First-principles data

At the r2SCAN level, tetragonal MgMnTe2 (I-42d) (temperature: 300) shows a four-phonon contribution to the total scattering rate of heat-carrying phonons at 300 K (BTE, r2SCAN) of 27.4 % and a phonon mean free path at which the normalized cumulative κ_L reaches 0.5 (BTE with r2SCAN, T = 300 K) of 304.5 nm.

According to r2SCAN, cubic Y3Sc2Al3O12 (Ia-3d) has a four-phonon contribution to the total scattering rate of heat-carrying phonons at 300 K (BTE, r2SCAN) of 3.3 %.